DFT results

At the DFT-PBEsol level, orthorhombic MgHfZr2 intermetallic (Pmm2) (at 6 GPa) (remark: doubtful) shows a mean Fermi velocity of 2.180 10⁵ m/s.

At the DFT (r2SCAN) level, hexagonal AlSn intermetallic (P-6m2) (-4.5% uniaxial strain along [0001]) (remark: doubtful) shows a mean Fermi velocity of 13.11 10⁵ m/s and an energy relative to the unstrained cell of 21.99 meV/atom.

According to DFT-PBE, MgEu (Pm-3m) (-2% uniaxial strain along [001]) has a mean Fermi velocity of 2.265 10⁵ m/s, a largest spin moment on one atom of 6.607 μB, an energy relative to the unstrained cell of 1.080 meV/atom and a uniaxial stress, positive in tension of -0.418 GPa.

At the PBE+D3(BJ) level, trigonal TiS2 (titanium disulphide) (P-3m1) shows a mean Fermi velocity of 3.350 10⁵ m/s.

At the SCAN level, orthorhombic FeCoPtNi intermetallic (Pmmm) (remark: doubtful) shows a mean Fermi velocity of 5.366 10⁵ m/s.

At the LDA (VWN) level, AuCu3-type YTl3 (Pm-3m) shows a mean Fermi velocity of 6.763 10⁵ m/s.

According to DFT-PBEsol, tetragonal GaSb (gallium(III) antimonide) (P4/mmm) (remark: doubtful) has a mean Fermi velocity of 10.85 10⁵ m/s.

At the DFT-PBE level, cubic TiFe intermetallic (Pm-3m) (+3.6% biaxial strain in the (001) plane) shows a mean Fermi velocity of 3.825 10⁵ m/s, an energy relative to the unstrained cell of 43.15 meV/atom and a mean in-plane stress, positive in tension of 13.82 GPa.

According to LDA+SOC, hexagonal TiMoN2 (titanium molybdenum nitride) (P-6m2) (at 4 GPa) has a mean Fermi velocity of 2.535 10⁵ m/s.

According to AM05, hexagonal Mn2SeTe (P-6m2) (-3.6% uniaxial strain along [0001]) has a mean Fermi velocity of 3.079 10⁵ m/s and a largest spin moment on one atom of 3.723 μB.

At the SCAN level, hexagonal MgCd3 intermetallic (P-6m2) (remark: doubtful) shows a mean Fermi velocity of 10.46 10⁵ m/s.

At the DFT-PBEsol level, orthorhombic CuIn3 intermetallic (Immm) (remark: doubtful) shows a mean Fermi velocity of 10.75 10⁵ m/s.